Simulation summary

| crystal | symmetry | system | theory | remark | result |
|---|---|---|---|---|---|
| Pt5RhTe12 | C2/m | Te migration by the vacancy mechanism, path: the easiest | r2SCAN+rVV10 on a learned potential's paths | - | migration barrier Em 1.82 eV |
| CaF₂ | Fm-3m, No. 225 | diffusion of interstitial platinum, fluorite-type, charge state 0 | hybrid DFT (HSE06) | - | migration barrier for 3D percolation 0.83 eV |
| Si | - | diffusion of interstitial palladium, diamond-cubic, charge state 0 | DFT (r2SCAN) | - | migration energy Em for 3D transport 0.16 eV |
| ZnS | - | diffusion of interstitial aluminum, zinc-blende, charge state +3 | DFT (r2SCAN) | In r2SCAN a form with the displaced host atom further from the guest, or the host further rearranged, lies up to 0.3 eV below the lowest compact form; this method missed its lab check | migration energy Em for 3D transport 1.69 eV |
| LaAlO3 | R-3c | Cu migration by the interstitial mechanism, rhombohedral, charge +2, unpaired electrons: 1 | DFT (r2SCAN) | - | migration barrier for 3D percolation 2.04 eV |
| GaP | - | diffusion of interstitial aluminum, zinc-blende, charge state +1 | hybrid DFT (HSE06) | - | migration energy Em for 3D transport 1.32 eV |
| MgRhF6 | R-3 | F migration by the vacancy mechanism, charge: -1, path: the easiest | r2SCAN on a learned potential's paths | - | migration barrier Em 0.67 eV |
| Y₂O₃ | - | vacancy-mediated oxygen self-diffusion, bixbyite, charge state +2 | RPA+ on HSE06's orbitals | not checked against measurements | migration barrier for the shortest hop (2.92 Å) 1.02 eV |
| SiC | - | diffusion of interstitial zinc, 3C, charge state +2 | CCSD(T) embedded in RPA+ | The region's orbitals weren't clearly set apart from the rest in both structures, so the two regions may not be alike; this method missed its lab check | migration energy Em for 3D transport 1.97 eV |
| GaInAs₂ | - | diffusion of interstitial manganese, ordered zinc-blende, charge state +2, unpaired electrons: 5 | DFT (r2SCAN) | - | migration barrier in the (0 0 1) plane 0.73 eV |
| Ga₂Tb | P6/mmm, No. 191 | vacancy-mediated gallium self-diffusion, path: the easiest | r2SCAN on a learned potential's paths | - | migration barrier Em 0.48 eV |
| Si₂N₂O | - | diffusion of interstitial cobalt, orthorhombic, charge state +1, unpaired electrons: 2 | RPA+ on HSE06's orbitals | this method missed its lab check | migration barrier along [0 0 1] 0.35 eV |